DFT results

GGA-PBEsol run on Ru2IrNi (P-6m2) finished: minimum optical phonon frequency ω_min at the Γ point (imaginary modes negative) = 128.9 cm^-1
BLYP run on Mg2SO (P4/mmm), -0.5% biaxial strain in the (001) plane finished: strain energy = 0.280 meV/atom, average in-plane stress (tensile positive) = -0.978 GPa